First-principles data

| Crystal | Symmetry | System | Functional | Remark | Defect formation enthalpy ΔH$_f$ [eV] |
|---|---|---|---|---|---|
| tetragonal strontium zirconium titanium oxide Sr$_2$ZrTiO$_6$ | I4/m | neutral Zr vacancy, 40-atom cell, chemical potentials of the pure elements | DFT (LDA) | doubtful: it includes the strain energy of another functional's geometry | 17.00 |
| hexagonal MoSSe | P$\bar{6}$m2 | neutral Se antisite on the Mo site (next to 6 Se), 24-atom cell, chemical potentials of the pure elements | vdW-DF2 | doubtful: it includes the strain energy of another functional's geometry | 6.18 |
| NaCl-type barium monotelluride | - | neutral H interstitial, supercell of 32 atoms, under tellurium-rich conditions | DFT (LDA) | - | 1.32 |
| tetragonal ThOS (thorium oxide sulfide) | P4/nmm | neutral Cu interstitial, 24-atom cell, chemical potentials of the pure elements | DFT (LDA) | doubtful: it includes the strain energy of another functional's geometry | 1.35 |
| orthorhombic ordered Cs$_{0.75}$Rb$_{0.25}$Cl | Cmmm | neutral Cs antisite on the Rb site, 32-atom cell, chemical potentials of the pure elements | MACE-MPA-0 (machine-learned potential) | - | -0.07 |
| rhombohedral In$_2$CS | R3m | neutral S vacancy, 28-atom cell, chemical potentials of the pure elements | WC | doubtful: it includes the strain energy of another functional's geometry | 2.33 |
| tetragonal MoGeSi | I4mm | neutral Si antisite on the Mo site, 27-atom cell, chemical potentials of the pure elements | DFT (LDA) | doubtful: it includes the strain energy of another functional's geometry | 4.63 |
| Ta2O5 | Cmmm | neutral O vacancy (site 2 of 3), under -1% of biaxial strain in the (001) plane, 28-atom cell, Ta-rich | DFT-r2SCAN | doubtful: it includes the strain energy of another functional's geometry | 1.77 |
| trigonal gallium aluminum nitride GaAl$_2$N$_3$ | P3m1 | neutral Al antisite on the Ga site (site 1 of 2), 48-atom cell, chemical potentials of the pure elements | RPBE | doubtful: it includes the strain energy of another functional's geometry | -2.12 |
| monoclinic ordered Cd$_{0.2}$Zn$_{0.8}$Se | Cm | neutral Se vacancy (site 4 of 5), 30-atom cell, chemical potentials of the pure elements | PET-OMat-S (machine-learned potential) | - | 3.56 |
| orthorhombic Sb$_2$Se$_3$ (diantimony triselenide) | Pnma | neutral Se vacancy (3-fold site), supercell of 40 atoms, under selenium-rich conditions | PBE+D3(BJ) | - | 1.68 |
| trigonal ordered MoS$_{0.5}$Se$_{1.5}$ | P3m1 | neutral Mo vacancy (next to 6 Se), 24-atom cell, chemical potentials of the pure elements | rev-vdW-DF2 | doubtful: it includes the strain energy of another functional's geometry | 4.94 |